{"formula": "InMg₂AgS₄", "sg": "No. 31", "xc": "G₀W₀@r2SCAN", "calculated excess of the least direct gap over the band gap by G0W0, before the exciton [eV]": 0.00}
{"formula": "MnNi₃Na₆Sb₂O₁₂", "sg": "No. 3", "xc": "r2SCAN+U", "shear modulus [GPa]": 71, "Young's modulus [GPa]": 176}
{"formula": "Sc₂PS", "sg": "No. 166", "case": "spin-orbit: if heavy", "xc": "DFT-r2SCAN", "resistivity at 300 K of a square wire 8 nm wide in r2SCAN, with any correction for spin-orbit coupling [μΩ cm]": 31.2}
{"formula": "Cd₅Au₄Rb₂", "sg": "No. 69", "xc": "DFT-r2SCAN", "energy of formation [eV/atom]": -0.23}
{"formula": "ZnSb4O9", "sg": "P2/c", "xc": "DFT-HSE06", "lattice thermal conductivity along a at 300 K by the Boltzmann equation in HSE06 [W/(m K)]": 2.96, "lattice thermal conductivity along b at 300 K by the Boltzmann equation in HSE06 [W/(m K)]": 3.21, "lattice thermal conductivity along c at 300 K by the Boltzmann equation in HSE06 [W/(m K)]": 4.29, "free path beyond which half of the heat is carried at 300 K by the Boltzmann equation in HSE06 [nm]": 47.9, "mean lattice thermal conductivity with one isotope of each element at 300 K by the Boltzmann equation in HSE06 [W/(m K)]": 3.45, "share of the heat-carrying phonons' scattering that is by four-phonon collisions at 300 K by the Boltzmann equation in HSE06 [%]": 8.6}
{"formula": "Sn₄Li₃Se₈ (010)", "sg": "No. 12", "xc": "r2SCAN+rVV10", "surface energy [J/m2]": 0.38}
{"formula": "AlIn₂P₃ (010)", "sg": "No. 44", "xc": "DFT-r2SCAN", "surface energy [J/m2]": 0.75}
{"formula": "Ca₂BaGe₄", "sg": "No. 71", "xc": "DFT-r2SCAN", "energy of formation [eV/atom]": -0.67}
{"formula": "Lu₃Sb₅O₁₂", "sg": "No. 217", "xc": "G0W0 with spin-orbit coupling", "calculated band gap [eV]": 4.88}
{"formula": "VLiSi₂O₆ pyroxene", "xc": "r2SCAN+U", "energy of formation [eV/atom]": -2.90}
{"formula": "Ga₃PdSc₃", "sg": "No. 12", "xc": "DFT-r2SCAN", "ratio of the second-greatest to the greatest of the three principal plasma energies": 0.63, "share of sunlight that a flat surface absorbs [%]": 44, "transmittance of daylight through a film 10 nm thick [%]": 34, "plasmonic quality −ε1/ε2 at 633 nm": 0.19, "reflectance at 633 nm [%]": 52, "contrast of the reflectance between polarisations at 633 nm [points]": 7}
{"formula": "Gd2ReC2", "sg": "Pnma", "xc": "r2SCAN, with independent particles", "film's extinction coefficient k at 365 nm": 1.98, "film's refractive index n at 365 nm": 2.65}